compound & symmetry & method & result & measured \\
\hline
MnHfTaO6 & P42nm & DFT-HSE06 & calculated smallest valence-to-conduction band separation at the same k-point 2.79 eV; calculated SOC-corrected band gap 2.75 eV & - \\
Sc6Ru5Zn & Immm & DFT-r2SCAN & CIE L* 73; redness (a*) 2; CIELAB b* 5; CIELAB chroma 5 & - \\
Ta2O5 & C2/m & DFT-r2SCAN & E_hull 152 meV per atom; atomization energy per atom 7.24 eV atom⁻¹; volumetric mass density 5.98 g/cm3; formation energy per atom including spin-orbit coupling -2.934 eV atom⁻¹ & Ta2O5 (phase not stated): density = 7.93 g/cm³ (298 K); Ta2O5 (rhombic): cohesive energy = 7.1745 eV per atom (0 K); Ta2O5 (β): formation enthalpy = -489 kcal/mol, or -3.029 eV/atom (powder, 298.15 K, combustion bomb calorimetry) \\
BaAg₄In₆ & P-6m2 & DFT-r2SCAN & worst-axis resistivity scaling figure of merit ρ_0 × λ 22.5 ×10⁻¹⁶ Ω m² & - \\
Nb₂Fe₃Ni & R-3m & DFT-r2SCAN & bulk elastic modulus 180 GPa & - \\
GdCrF₆ & R-3 & r2SCAN+U & absolute difference between majority- and minority-spin VBM energies 1.88 eV; width of the fully spin-polarized energy window above the CBM 0.84 eV & - \\
CaAl₉ZrO₁₅(BO₃) & P6₃/m & DFT-r2SCAN & shear modulus 130 GPa; Young's modulus 326 GPa; Poisson's ratio ν 0.25; volumetric mass density 4.01 g/cm3; incompressibility K 218 GPa; universal elastic anisotropy index 0.07 & density = 4.01 g/cm³ (painite, from specific gravity) \\
CoIrSi & P4/nmm & DFT-r2SCAN & magnetization M 0.57 μB per atom & - \\